Calculated properties

formula & symmetry & system & method & remark & result \\
\hline
InSrClBr2 & P2_1/m, #11 & neutral Cl-site vacancy, calculated in a cell of 30 atoms & HSE06 & - & net spin moment of the cell 1 μB \\
Al4Fe7Ge6 & Im-3m, #229 & Co at the Fe position (6-fold site), 1 out of 14 & PBEsol & - & density of states within about 0.4 eV of the Fermi level 0.601 states/eV per atom; spin polarisation near the Fermi level -63.85 %; net spin moment of the cell 16.16 μB; largest spin moment on one atom 1.521 μB \\
BaZn2Si2 & I4/mmm & (100) surface, 6.7 Å film & HISS+SOC & - & density of states within about 0.2 eV of the Fermi level 0.237 states/eV per atom \\
Sr3GeO & Pnma, #62 & Cl at the O position, 1 out of 8 & r²SCAN & - & lattice constant a 7.302 Å; lattice constant b 10.22 Å; lattice constant c 7.187 Å; mean distance from the doped site to its 6 nearest neighbours 2.852 Å; change in volume per atom 3.970 % \\
MgB2C2 & Pnnm, #58 & (001) surface plane, d_slab = 6.9 Å & mBEEF & - & electron affinity 3.6 eV \\
Ge10Si5C & Pm, #6 & In at the Ge position (site 3 of 10), 1 out of 20 & HSE06 & - & density of states within about 0.4 eV of the Fermi level 0.083 states/eV per atom \\
CaPtAl & P-62m & (10-10) surface, 17.8 Å film & vdW-DF-C09 & doubtful & density of states within about 0.2 eV of the Fermi level 0.442 states/eV per atom \\
Cr6MgP4 & P-6m2, #187 & neutral Mg-on-Cr antisite defect (11-fold site), calculated in a cell of 33 atoms & PBEsol & - & density of states within about 0.4 eV of the Fermi level 0.931 states/eV per atom; spin polarisation near the Fermi level -7.76 %; net spin moment of the cell 4.079 μB; largest spin moment on one atom 0.681 μB \\
Bi2Si3O9 & P63/m & Er substituting for Bi, 1 in 4 & r²SCAN & - & net spin moment of the cell 3 μB; largest spin moment on one atom 2.944 μB \\
Zr2CS MAX phase & P63/mmc & (11-20) surface, 5.1 Å film & LDA & doubtful: it includes the strain energy of another functional's geometry & surface energy 2.6 J/m2 \\
Sn2Zn2GeO8 & C2/m, #12 & (100) surface plane, d_slab = 15.6 Å & MACE-MPA-0 (machine-learned potential) & - & surface energy 0.3 J/m2 \\
AlGaAu2Ba & I-4m2, #119 & neutral Al-on-Ba antisite defect, relative to the pure elements, supercell of 25 atoms & MACE-MPA-0 (machine-learned potential) & - & defect formation energy 2.6 eV \\
Pt5SSe8Te & P3m1 & neutral Pt vacancy (site 2 of 5), 45-atom cell & optB88-vdW & - & density of states within about 0.4 eV of the Fermi level 0.312 states/eV per atom \\
GaSc3O & - & (110)-cut slab, ca. 13 Å thick, in the ordered crystal's own setting, outermost Sc sites occupied by Y & PBEsol & - & mean distance to the nearest neighbour 2.317 Å; height between the outermost atoms 12.12 Å; distance from a replaced site to the nearest atom of the rest of the film 2.232 Å \\
GaZnHf4 & P4/mcc, #124 & (101) surface plane, d_slab = 6.1 Å & PBEsol & - & work function 3.9 eV \\
AsSeCl & P3m1, #156 & isolated sheet, 2L & mTASK & doubtful & ionization energy 4.2 eV \\
KSbP2O8 & R-3 & N substituting for O (4-fold site), 1 in 32 & TASK & - & theoretical widest gap near the Fermi level 2.581 eV; theoretical gap between filled and empty levels 0.000 eV \\
GaAl2BN4 & I-4 & - & HSE06 & doubtful: it includes the strain energy of another functional's geometry & energy of formation -1.0 eV/atom \\
HfPd6Ag & P4/mmm & Cu substituting for Ag, 1 in 4 & PBEsol+DMFT & - & largest lasting moment of a d shell in the paramagnet 0.038 μB; largest instantaneous moment of a d shell 0.603 μB \\
ZrNa2Se3 & C2/m, #12 & Ca at the Na position (site 1 of 3), 1 out of 12 & r²SCAN & doubtful & substitution energy -1.1 eV \\
PdCo & P-3m1, #164 & (10-10) surface plane, d_slab = 9.1 Å & PET-OMat-S (machine-learned potential) & - & surface energy 1.6 J/m2 \\
Sn5Ge8Si & Imm2 & Al substituting for Ge (site 6 of 8), 1 in 16 & r²SCAN & - & lattice constant a 4.203 Å; lattice constant b 4.213 Å; lattice constant c 42.42 Å; mean distance from the doped site to its 4 nearest neighbours 2.578 Å; change in volume per atom 0.115 % \\
Zn2AuLa8 & C2/m, #12 & - & HSE06 & - & theoretical band gap 0.0 eV \\
GaZn2CaSi & I-4m2, #119 & (100) surface plane, d_slab = 6.0 Å & HSE06 & - & work function 3.9 eV \\
La6NO5 & C2/m, #12 & - & r²SCAN & - & lattice constant a 6.329 Å; lattice constant b 10.97 Å; lattice constant c 6.343 Å \\
PbInTlHgBr4 & Cm, #8 & - & MS0 & - & theoretical band gap 1.7 eV \\
Sc3Sb2S & P-3m1, #164 & (11-20) surface plane, d_slab = 3.9 Å & LDA & - & theoretical band gap 0.0 eV \\
VNbO5 & P-1, #2 & - & r²SCAN & - & mean distance from V to its 6 nearest neighbours 1.915 Å \\
Bi8AuNi3 & R-3, #148 & (0001) surface plane, d_slab = 7.5 Å & r²SCAN & doubtful: the cells may differ in a second way, such as a distortion that only some of them made, so their differences needn't come from the stated change & work function 4.2 eV \\
YSiO & R-3m & Sb substituting for Si, 1 in 14 & r²SCAN+SOC & - & theoretical widest gap near the Fermi level 0.805 eV; theoretical gap between filled and empty levels 0.000 eV \\
GaIn4P3As2 & Imm2, #44 & (100) surface plane, d_slab = 8.3 Å & r²SCAN & - & surface energy 0.6 J/m2 \\
PtMgP & Pmc2_1, #26 & C at the P position (site 1 of 2), 1 out of 8 & r²SCAN & - & lattice constant a 3.873 Å; lattice constant b 8.195 Å; lattice constant c 6.230 Å; mean distance from the doped site to its 3 nearest neighbours 2.206 Å; change in volume per atom -3.223 % \\